DFT results

Ag2Pd3Sn2 (space group R3m)
functional: PBEsol
elastic constant C33: 179.2 GPa
elastic constant C44: 24.77 GPa
Poisson's ratio νH in the Hill approximation: 0.396
longitudinal wave speed cL in a polycrystal: 4.020 km s⁻¹
speed of sound (shear waves, polycrystal): 1.668 km s⁻¹
Debye temperature from elastic constants: 215.0 K

Ba2AgAuAs2 (space group P-6m2)
functional: PBEsol
elastic constant C33: 71.60 GPa
elastic constant C44: 29.57 GPa
Poisson's ratio νH in the Hill approximation: 0.252
longitudinal wave speed cL in a polycrystal: 3.646 km s⁻¹
speed of sound (shear waves, polycrystal): 2.100 km s⁻¹
Debye temperature from elastic constants: 232.6 K

Ti4NiGaC2 (space group P-6m2)
functional: PBEsol
elastic constant C33: 271.5 GPa
elastic constant C44: 85.24 GPa
Poisson's ratio νH in the Hill approximation: 0.265
longitudinal wave speed cL in a polycrystal: 7.158 km s⁻¹
speed of sound (shear waves, polycrystal): 4.045 km s⁻¹
Debye temperature from elastic constants: 575.4 K

InGaBP3 (space group P3m1)
functional: PBEsol
elastic constant C33: 218.8 GPa
elastic constant C44: 44.09 GPa
Poisson's ratio νH in the Hill approximation: 0.278
Vickers hardness (empirical model): 6.907 GPa
longitudinal wave speed cL in a polycrystal: 5.913 km s⁻¹
speed of sound (shear waves, polycrystal): 3.280 km s⁻¹

Cu2SnCl6 (space group R-3)
functional: rVV10
elastic constant C33: 30.18 GPa
elastic constant C44: 5.05 GPa
Poisson's ratio νH in the Hill approximation: 0.305

V2Ir3Mg (space group P4/mmm)
functional: PBEsol
elastic constant C33: 285.7 GPa
elastic constant C44: 130.8 GPa
isotropically averaged Drude plasma energy: 5.738 eV
Drude plasma frequency for light polarized in the basal plane: 6.110 eV
ħω_p,c: 4.908 eV
orientationally averaged ρλ figure of merit: 7.500 10⁻¹⁶ Ω m²

ScRu2P2 (space group I4/mmm)
functional: HSE06
elastic constant C33: 357.0 GPa
elastic constant C44: 89.45 GPa
Poisson's ratio νH in the Hill approximation: 0.273
longitudinal wave speed cL in a polycrystal: 7.141 km s⁻¹
speed of sound (shear waves, polycrystal): 3.994 km s⁻¹
Debye temperature from elastic constants: 542.8 K

ScAgTe2 (space group P-421m)
functional: PBEsol
elastic constant C33: 71.52 GPa
elastic constant C44: 33.89 GPa
Poisson's ratio νH in the Hill approximation: 0.295
longitudinal wave speed cL in a polycrystal: 3.627 km s⁻¹
speed of sound (shear waves, polycrystal): 1.956 km s⁻¹
Debye temperature from elastic constants: 221.1 K

Sn2TiO4 (space group P-3m1)
functional: CAM-B3LYP
elastic constant C33: 191.5 GPa
elastic constant C44: 31.02 GPa
Poisson's ratio νH in the Hill approximation: 0.358
longitudinal wave speed cL in a polycrystal: 4.766 km s⁻¹
speed of sound (shear waves, polycrystal): 2.242 km s⁻¹
Debye temperature from elastic constants: 290.8 K

Pd2Tl3 (space group P-3m1)
functional: HSE06
elastic constant C33: 136.2 GPa
elastic constant C44: 22.09 GPa
Poisson's ratio νH in the Hill approximation: 0.355
longitudinal wave speed cL in a polycrystal: 2.839 km s⁻¹
speed of sound (shear waves, polycrystal): 1.347 km s⁻¹
Debye temperature from elastic constants: 160.4 K

TaMo3S4Se2Te2 (space group P3m1)
functional: r2SCAN+D3(BJ)
elastic constant C33: 55.77 GPa
elastic constant C44: 15.56 GPa
Poisson's ratio νH in the Hill approximation: 0.247

TiPdSi (space group P-6m2)
functional: PBEsol
elastic constant C33: 225.3 GPa
elastic constant C44: 75.42 GPa
Γ-point frequency of the computational cell's topmost phonon branch: 359.5 cm⁻¹
isotropically averaged Drude plasma energy: 3.712 eV
Drude plasma frequency for light polarized in the basal plane: 2.624 eV
ħω_p,c: 5.252 eV

MoNb2AlC2 (space group P3m1)
functional: PBEsol
elastic constant C33: 368.2 GPa
elastic constant C44: 156.1 GPa
Poisson's ratio νH in the Hill approximation: 0.238
longitudinal wave speed cL in a polycrystal: 7.556 km s⁻¹
speed of sound (shear waves, polycrystal): 4.429 km s⁻¹
Debye temperature from elastic constants: 624.1 K

Hf5S2Se6Te2 (space group P3m1)
functional: rVV10
elastic constant C33: 42.58 GPa
elastic constant C44: 10.73 GPa
Poisson's ratio νH in the Hill approximation: 0.240

CdYAl (space group P6_3/mmc)
functional: PBEsol
elastic constant C33: 87.99 GPa
elastic constant C44: 55.32 GPa
Poisson's ratio νH in the Hill approximation: 0.233
longitudinal wave speed cL in a polycrystal: 4.859 km s⁻¹
speed of sound (shear waves, polycrystal): 2.868 km s⁻¹
Debye temperature from elastic constants: 337.1 K

Mg2CdZnO4 (space group P-4m2)
functional: PBEsol
elastic constant C33: 138.2 GPa
elastic constant C44: 51.86 GPa
Poisson's ratio νH in the Hill approximation: 0.373
longitudinal wave speed cL in a polycrystal: 5.954 km s⁻¹
speed of sound (shear waves, polycrystal): 2.680 km s⁻¹
Debye temperature from elastic constants: 384.5 K

W4Ru (space group I4/mmm)
functional: PBEsol
elastic constant C33: 411.9 GPa
elastic constant C44: 136.7 GPa
isotropically averaged Drude plasma energy: 6.214 eV
Drude plasma frequency for light polarized in the basal plane: 6.334 eV
ħω_p,c: 5.966 eV
orientationally averaged ρλ figure of merit: 5.968 10⁻¹⁶ Ω m²

BaSrAsBr (space group R3m)
functional: PBEsol
elastic constant C33: 52.07 GPa
elastic constant C44: 9.39 GPa
Poisson's ratio νH in the Hill approximation: 0.293
longitudinal wave speed cL in a polycrystal: 3.156 km s⁻¹
speed of sound (shear waves, polycrystal): 1.708 km s⁻¹
Debye temperature from elastic constants: 173.9 K

Zr2N (space group P42/mnm)
functional: r2SCAN
elastic constant C33: 381.9 GPa
elastic constant C44: 128.3 GPa
Poisson's ratio νH in the Hill approximation: 0.309

Ru2Ga2Ge (space group P-3m1)
functional: PBEsol
elastic constant C33: 314.3 GPa
elastic constant C44: 42.63 GPa
isotropically averaged Drude plasma energy: 5.019 eV
Drude plasma frequency for light polarized in the basal plane: 5.292 eV
ħω_p,c: 4.423 eV
orientationally averaged ρλ figure of merit: 11.10 10⁻¹⁶ Ω m²

CsCaScF6 (space group P-6)
functional: LDA
elastic constant C33: 190.8 GPa
elastic constant C44: 48.66 GPa
Poisson's ratio νH in the Hill approximation: 0.341
longitudinal wave speed cL in a polycrystal: 5.486 km s⁻¹
speed of sound (shear waves, polycrystal): 2.695 km s⁻¹
Debye temperature from elastic constants: 384.5 K

RbCdSbF6 (space group P312)
functional: PBEsol
elastic constant C33: 19.64 GPa
elastic constant C44: 9.88 GPa
Poisson's ratio νH in the Hill approximation: 0.393
longitudinal wave speed cL in a polycrystal: 2.799 km s⁻¹
speed of sound (shear waves, polycrystal): 1.175 km s⁻¹
Debye temperature from elastic constants: 145.1 K

CrAl5 (space group P6_322)
functional: PBEsol
elastic constant C33: 264.8 GPa
elastic constant C44: 99.29 GPa
Poisson's ratio νH in the Hill approximation: 0.194
longitudinal wave speed cL in a polycrystal: 8.166 km s⁻¹
speed of sound (shear waves, polycrystal): 5.030 km s⁻¹
Debye temperature from elastic constants: 678.7 K

Na2BaO2 (space group P-3m1)
functional: PBEsol
elastic constant C33: 96.08 GPa
elastic constant C44: 41.75 GPa
Poisson's ratio νH in the Hill approximation: 0.256
longitudinal wave speed cL in a polycrystal: 5.043 km s⁻¹
speed of sound (shear waves, polycrystal): 2.889 km s⁻¹
Debye temperature from elastic constants: 373.8 K

Sc3Zn2In (space group P4/mmm)
functional: PBEsol
elastic constant C33: 104.6 GPa
elastic constant C44: 71.70 GPa
isotropically averaged Drude plasma energy: 3.060 eV
Drude plasma frequency for light polarized in the basal plane: 3.442 eV
ħω_p,c: 2.098 eV
orientationally averaged ρλ figure of merit: 16.48 10⁻¹⁶ Ω m²

BaCaOTe (space group P63mc)
functional: LC-ωPBE
elastic constant C33: 61.82 GPa
elastic constant C44: 24.62 GPa
Poisson's ratio νH in the Hill approximation: 0.314
longitudinal wave speed cL in a polycrystal: 3.824 km s⁻¹
speed of sound (shear waves, polycrystal): 1.992 km s⁻¹
Debye temperature from elastic constants: 211.8 K

YHf2Rh3 (space group P4/mmm)
functional: PBEsol
elastic constant C33: 206.6 GPa
elastic constant C44: 43.20 GPa
isotropically averaged Drude plasma energy: 4.868 eV
Drude plasma frequency for light polarized in the basal plane: 5.072 eV
ħω_p,c: 4.432 eV
orientationally averaged ρλ figure of merit: 9.847 10⁻¹⁶ Ω m²

Hf2ZrC2N (space group I4mm)
functional: PBEsol
elastic constant C33: 556.4 GPa
elastic constant C44: 179.6 GPa
isotropically averaged Drude plasma energy: 5.483 eV
Drude plasma frequency for light polarized in the basal plane: 5.541 eV
ħω_p,c: 5.365 eV
orientationally averaged ρλ figure of merit: 13.56 10⁻¹⁶ Ω m²

Pt5Rh (space group P4/mmm)
functional: PBEsol
elastic constant C33: 377.9 GPa
elastic constant C44: 93.97 GPa
isotropically averaged Drude plasma energy: 7.267 eV
Drude plasma frequency for light polarized in the basal plane: 7.530 eV
ħω_p,c: 6.709 eV
orientationally averaged ρλ figure of merit: 4.356 10⁻¹⁶ Ω m²

BeCd2HgTe4 (space group I-42m)
functional: PBEsol
elastic constant C33: 61.56 GPa
elastic constant C44: 24.37 GPa
Γ-point frequency of the computational cell's topmost phonon branch: 433.3 cm⁻¹
alloy formation enthalpy from the I-42m parent compounds BeCd3Te4 and BeHg3Te4: 0.553 meV/atom
Poisson's ratio νH in the Hill approximation: 0.323
longitudinal wave speed cL in a polycrystal: 3.304 km s⁻¹

K2BeO2 (space group I4/mmm)
functional: PBEsol
elastic constant C33: 90.84 GPa
elastic constant C44: 7.62 GPa
Poisson's ratio νH in the Hill approximation: 0.321
longitudinal wave speed cL in a polycrystal: 4.956 km s⁻¹
speed of sound (shear waves, polycrystal): 2.547 km s⁻¹
Debye temperature from elastic constants: 324.5 K

Cs2CaCl2I2 (space group I4/mmm)
functional: PBEsol
elastic constant C33: 26.56 GPa
elastic constant C44: 2.77 GPa
Poisson's ratio νH in the Hill approximation: 0.306
longitudinal wave speed cL in a polycrystal: 2.589 km s⁻¹
speed of sound (shear waves, polycrystal): 1.368 km s⁻¹
Debye temperature from elastic constants: 133.9 K